Calculated properties

Q: What does PBEsol give for the ordered Zr0.5Ti0.5Si2(001) surface [C2/m] (7.2 Å thick layer)?
A: The density of states N(E) averaged over approximately EF ± 0.2 eV is 0.401 states/eV per atom.

Q: What does optB88-vdW give for TiPdGe [P-62m]?
A: The density of states N(E) averaged over approximately EF ± 0.2 eV is 0.484 states/eV per atom.

Task: estimate the rev-vdW-DF2 result for CdI2-type FeBr2 [P-3m1].
Answer: density of states N(E) averaged over approximately EF ± 0.2 eV 0.941 states/eV per atom, average Fermi velocity 1.241 10⁵ m/s, spin polarisation of the electronic states near the Fermi level -100 % and maximum local spin moment 3.452 μ_B
In the lab, it shows an ordered moment of 4.2 μB (for Fe, 4.2 K).

Q: What does PBE give for a (001) film of NiB (~9 Å thick)?
A: The density of states N(E) averaged over approximately EF ± 0.2 eV is 0.294 states/eV per atom.

Task: estimate the PBEsol result for the ordered Zr0.5Ti0.5N(110) surface [P4/mmm] (6.6 Å thick layer).
Answer: density of states N(E) averaged over approximately EF ± 0.2 eV 0.427 states/eV per atom

Q: What does PBEsol give for the (100) surface of Si3CGe2 [I-4m2] (5.4 Å film)?
A: The density of states N(E) averaged over approximately EF ± 0.2 eV is 0.421 states/eV per atom.

Task: estimate the LDA result for a (001) film of VSi2 (thickness of about 10 Å, with substitution of the outermost V by Nb).
Answer: density of states N(E) averaged over approximately EF ± 0.2 eV 0.643 states/eV per atom

Task: estimate the PBE result for the ordered Zr0.5Ti0.5Si(010) surface [Pmn21] (20.1 Å thick layer).
Answer: density of states N(E) averaged over approximately EF ± 0.2 eV 0.460 states/eV per atom

Task: estimate the optB88-vdW result for a sheet of FeBiSbTe4 [R3m] (thickness of 2 layers).
Answer: density of states N(E) averaged over approximately EF ± 0.2 eV 0.666 states/eV per atom, spin polarisation of the electronic states near the Fermi level -72.05 % and maximum local spin moment 3.248 μ_B

Task: estimate the PBEsol result for a sheet of PbGeSi6C6Sn2 [Pm] (1-layer).
Answer: density of states N(E) averaged over approximately EF ± 0.2 eV 0.165 states/eV per atom

Task: estimate the vdW-DF-cx result for the ordered W0.5Mo0.5Si2(100) surface [Cmmm] (11.2 Å thick layer).
Answer: density of states N(E) averaged over approximately EF ± 0.2 eV 0.417 states/eV per atom

Q: What does LDA give for a sheet of ZrTe2 [P-3m1] (1-layer)?
A: The density of states N(E) averaged over approximately EF ± 0.2 eV is 0.338 states/eV per atom.

Task: estimate the PBE+SOC result for the YP(001) surface [Fm-3m] (5.6 Å thick layer).
Answer: density of states N(E) averaged over approximately EF ± 0.2 eV 0.035 states/eV per atom

Q: What does LDA give for the Hf2CO(10-10) surface [R-3m] (5.6 Å thick layer)?
A: The density of states N(E) averaged over approximately EF ± 0.2 eV is 0.519 states/eV per atom.

Task: estimate the PBE result for the (110) surface of rock-salt CdTe [Fm-3m] (12.9 Å film).
Answer: density of states N(E) averaged over approximately EF ± 0.2 eV 0.311 states/eV per atom

Task: estimate the revPBE result for a (001) film of PdAu (t_film ≈ 12 Å, surface ∥ parent {111}_cubic) (remark: doubtful).
Answer: density of states N(E) averaged over approximately EF ± 0.2 eV 0.774 states/eV per atom